Computed values

Q: What does DFT (PBE) give for rhombohedral Ca₂TiSnO₆ (space group R3m, no. 160) (remark: doubtful)?
A: The average of the 3 shortest interatomic distances from the Ca site is 2.450 Å.